DFT results

formula & symmetry & theory & result \\
\hline
CaSn2Se3 (calcium tin selenide) & P-3m1, No. 164 & SCAN+rVV10 & formation enthalpy -0.97 eV atom⁻¹ \\
MgCrCl6 & R-3 & PBEsol & elastic tensor component C13 22.54 GPa; elastic tensor component C33 71.12 GPa; elastic tensor component C44 25.02 GPa; highest spin magnetic moment among all atomic sites 2.107 Bohr magnetons; ν (Hill average) 0.232; speed of sound (longitudinal, polycrystalline) 4.633 km s⁻¹ \\